optB88-vdW//rev-vdW-DF2 predicts that H2O adsorbed on Rh(111) with a precoverage of 3.0 CH2CHCH2 nm⁻² (in-plane cell area 1.01 nm²) (remark: the same calculation in rev-vdW-DF2 missed its lab check on clean surfaces) has an adsorption energy, with more negative values meaning stronger binding of -0.38 eV. optB88-vdW//rev-vdW-DF2 gives CH3OH adsorbed on Mo(110) with a precoverage of 1.8 CH2CHCHCH2 nm⁻² (in-plane cell area 1.12 nm²) (remark: the same calculation in rev-vdW-DF2 missed its lab check on clean surfaces; the layer has a lower arrangement that the search missed) an adsorption energy, with more negative values meaning stronger binding of -0.76 eV and a shift in adsorption energy vs. the clean surface (positive if weaker) of 0.11 eV. rev-vdW-DF2 predicts that Ru(hfac)2(CO)2 adsorbed on Ru(0001) precovered with 3.8 CO per nm² (1.59 nm² cell, hfac: hexafluoroacetylacetonate) (remark: this method missed its lab check on clean surfaces) has an adsorption energy, with more negative values meaning stronger binding of -2.95 eV and a shift in adsorption energy vs. the clean surface (positive if weaker) of 0.40 eV.